Compound	Symmetry	System	Method	Calculated E$_g$ (direct) [eV]
orthorhombic Ga$_6$AsP$_5$	C222	+1.6% [010] uniaxial strain	MGGAC	2.126
Mg3BN3	P4/mmm	+1% uniaxial strain along [001]	DFT (r2SCAN)	0.938
trigonal Ga$_2$TeS	P$\bar{3}$m1	-	B1WC	0.808
orthorhombic HOF	P2$_1$2$_1$2$_1$	-	SCAN+rVV10	4.386